Calculated properties

We ran r2SCAN+rVV10 on La6CSe5 (C2/m) and found that its calculated band gap is 0.0 eV.
When CaNi2As2O8 (R-3) is calculated with r2SCAN+U, the mean electron effective mass is 0.41 electron masses.
When AlCuHf (Imm2) is calculated with r2SCAN, the field gradient Vzz (Cu) is 2.87 ×10²¹ V/m², the field gradient's asymmetry (Cu) is 0.02, the quadrupole coupling size (Cu) is 15.3 MHz, the highest NQR line (Cu) is 7.64 MHz, the field gradient Vzz (Al) is 2.39 ×10²¹ V/m² and the field gradient's asymmetry (Al) is 0.04.
When Pt3Rh3Zr2 (Pmmm) is calculated with r2SCAN, the reflectance (450 nm) is 58 %, the reflectance (550 nm) is 54 %, the reflectance (633 nm) is 51 % and the reflectance (650 nm) is 51 %.